Computed values

When Al_Si in forsterite (Mg2SiO4) (space group Pnma) is calculated with r2SCAN with HSE06 band edges (remark: further charges may be stable), the spectral width of the emission at room temperature (e⁻ capture, initial q = 0) is 0.79 eV. When Va_Zn in BiZn2VO6 (space group P-1) (2i site at (0.28, 0.91, 0.59)) is calculated with r2SCAN with HSE06 band edges (remark: further charges may be stable), the spectral width of the emission at room temperature (e⁻ capture, initial q = -1) is 0.56 eV. We ran r2SCAN with HSE06 band edges on Vac_Sr in Aurivillius-phase SrBi2Ta2O9 (space group Cmc2_1) (remark: further charges may be stable) and found that its spectral width of the emission at room temperature (e⁻ capture, initial q = -1) is 0.70 eV. We ran r2SCAN with HSE06 band edges on Cl on O's site in SrZr6O2F22 (space group P63mc) (site 2b at 1/3 2/3 0.35) (remark: The perfect crystal gains by a distortion that a defect or a carrier set off in another calculation, so it is probably unstable at 0 K, and these numbers are for the undistorted form) and found that its PL band width W(300 K) for hole capture by the 0 state is 0.76 eV. We ran r2SCAN+rVV10 with HSE06 band edges on Ba_K in antifluorite K2PtCl6 (remark: further charges may be stable) and found that its PL band width W(300 K) for hole capture by the 0 state is 0.54 eV. We ran r2SCAN with HSE06 band edges on Ti_Al in AlN (space group P4_2/mnm) and found that its PL band width W(300 K) for hole capture by the 0 state is 0.65 eV. When Al_i in Al2O3 (space group Pbcn) is calculated with r2SCAN with HSE06 band edges (remark: further charges may be stable), the PL band width W(300 K) for hole capture by the +2 state is 0.95 eV. We ran r2SCAN with HSE06 band edges on Vac_O in Zr5Ti7O24 (space group Pc) (Wyckoff position 2a (0.06, 0.34, 0.33)) (remark: further charges may be stable) and found that its PL band width W(300 K) for hole capture by the +1 state is 0.63 eV. We ran r2SCAN with HSE06 band edges on Ca_i in CaCN2 (space group R-3m) (remark: further charges may be stable) and found that its PL band width W(300 K) for hole capture by the +1 state is 0.57 eV. We ran HSE06 hybrid DFT on Sb_Ge in wollastonite-type CaGeO3 (2i site at (0.23, 0.11, 0.32)) and found that its PL band width W(300 K) for hole capture by the 0 state is 0.84 eV. When Se_Zn in Zn2SeS (space group P-4m2) is calculated with r2SCAN with HSE06 band edges, the PL band width W(300 K) for hole capture by the -1 state is 0.57 eV. We ran r2SCAN with HSE06 band edges on Cl on O's site in LuYO2(O2) (space group Cm) (site 2a at 0.59 0 0.78) and found that its spectral width of the emission at room temperature (e⁻ capture, initial q = 0) is 0.75 eV.